Simulation summary

C₈H₉BrN₂O₄ [P-1, No. 2] / r²SCAN+rVV10 / ⟨q_Bader⟩(C): 0.39 e / ⟨q_Bader⟩(H): 0.14 e / ⟨q_Bader⟩(O): -0.85 e / ⟨q_Bader⟩(N): -0.46 e / ⟨q_Bader⟩(Br): -0.04 e
ZnMnF₆ [R-3, No. 148] / r²SCAN+U / me* in the ab plane: 3.8 m_0 / electron effective mass along [001]: 2.2 m_0
C₁₄H₁₅Cl₂N₃Zn [P-1, No. 2] / r²SCAN+rVV10 shifted to the HSE06 gap / refractive index n (λ → ∞): 2.01 / clamped-ion dielectric permittivity ε(∞): 4.05 / double refraction at long wavelengths: 0.955 / Δn(589 nm): 3.734 / direct absorption edge (α = 1 μm⁻¹): 1.97 eV / calculated absorption threshold measured from the band-gap energy: 0.00 eV
Sr₂CuZn₃Sn₄ [P-4m2, No. 115] / DFT-r2SCAN / unscreened Drude plasma frequency ħω_p: 4.28 eV / smallest principal Drude plasma energy ħω_p: 2.89 eV / lowest plasmon energy: 12.36 eV / percentage of solar radiation absorbed by an opaque slab: 41 % / daylight transmittance of a 10 nm film: 20 % / spectral width of the indefinite-permittivity range: 0.24 eV
Co3IrSb12 [R-3] / DFT-r2SCAN / me* in the ab plane: 0.26 m_0 / electron effective mass along [001]: 0.13 m_0
BaCa2Zn [Immm] / DFT-r2SCAN / mean Bader atomic volume of barium: 37.2 Å³ / mean Bader atomic volume of calcium: 29.1 Å³ / mean Bader atomic volume of zinc: 57.8 Å³
Mg₃TiTa₃N₈ [R-3m, No. 166] / DFT-r2SCAN / absolute value of eQV_zz/h at the titanium nucleus: 5.25 MHz / Ti NQR frequency ν_NQR (highest line): 1.12 MHz / EFG Vzz (Ta): 13.5 ×10²¹ V/m² / EFG asymmetry parameter η at the Ta site: 0.43 / absolute value of eQV_zz/h at the tantalum nucleus: 1031 MHz / Ta NQR frequency ν_NQR (highest line): 217 MHz
Sr₃TiTa₂O₉ [C2/m, No. 12] / r²SCAN+U / resistivity–mean free path product along the worst axis: 54.5 ×10⁻¹⁶ Ω m²